Calculated properties

SrCo$_{3}$Rh$_{2}$P$_{2}$ [Cm] / PET-OMat-S (machine-learned potential) / G$_{VRH}$: 64.76 GPa / E$_{VRH}$: 166.3 GPa / maximum phonon frequency at Γ (simulation cell): 403.5 cm^-1 / excess enthalpy over a mechanical mixture of Immm SrRh$_{5}$P$_{2}$ and Immm SrCo$_{5}$P$_{2}$: 12.36 meV atom⁻¹ / VRH Poisson's ratio: 0.284 / longitudinal wave speed c$_{L}$ in a polycrystal: 5.324 km s⁻¹
Ba$_{4}$C$_{2}$N$_{4}$Br$_{2}$ICl [P1] / PET-MAD-S 1.6 (machine-learned potential) / G$_{VRH}$: 10.97 GPa / E$_{VRH}$: 29.56 GPa / maximum phonon frequency at Γ (simulation cell): 1936 cm^-1 / excess enthalpy over a mechanical mixture of Cm Ba$_{2}$CN$_{2}$BrI and Cm Ba$_{2}$CN$_{2}$BrCl: 5.144 meV atom⁻¹ / VRH Poisson's ratio: 0.347 / longitudinal wave speed c$_{L}$ in a polycrystal: 3.364 km s⁻¹
ZrO$_{2}$ [Pbcn] / SevenNet-l3i5 (machine-learned potential) / G$_{VRH}$: 56.76 GPa / E$_{VRH}$: 150.0 GPa / VRH Poisson's ratio: 0.322 / longitudinal wave speed c$_{L}$ in a polycrystal: 6.400 km s⁻¹ / transverse acoustic velocity v$_{T}$ in polycrystalline form: 3.281 km s⁻¹ / elastic-constant Debye temperature T$_{D}$: 466.1 K; vs experiment: ZrO2 (monoclinic, P21/c): shear modulus 96 GPa (polycrystal, 298 K); ZrO2 (phase not stated): Young's modulus 190 GPa (298 K), Poisson's ratio 0.31 (ceramic, sintered), longitudinal speed of sound 7020 m/s (ceramic, sample density 5.70 g/cm3), transverse speed of sound 3660 m/s (ceramic, sample density 5.70 g/cm3)
HfPd$_{2}$Au$_{6}$ [C2/m] / MACE-MPA-0 (machine-learned potential) / G$_{VRH}$: 35.17 GPa / E$_{VRH}$: 97.49 GPa / VRH Poisson's ratio: 0.386 / longitudinal wave speed c$_{L}$ in a polycrystal: 3.386 km s⁻¹ / transverse acoustic velocity v$_{T}$ in polycrystalline form: 1.459 km s⁻¹ / elastic-constant Debye temperature T$_{D}$: 188.8 K